Calculated properties

Within MACE-MPA-0 (machine-learned potential), ZnNi2Pd in P4/mmm is found to have a Hill shear modulus of 61.47 GPa, an E_VRH of 162.2 GPa, a single-crystal elastic constant C11 of 195.1 GPa, a single-crystal elastic constant C12 of 136.7 GPa, a single-crystal elastic constant C13 of 123.2 GPa and a single-crystal elastic constant C33 of 192.8 GPa.
Sn2Pd2CuAg3 in Amm2 was studied in GGA-PBEsol (remark: without LO-TO splitting), where its ω_max(Γ) equals 187 cm-1.
Within GGA-PBEsol, Ag3InSb2 in I4/mmm is found to have a ΔE_f of 0.14 eV per atom.
Within HSE, Ta4ScHf in F-43m is found to have a calculated energy band gap of 0.00 eV.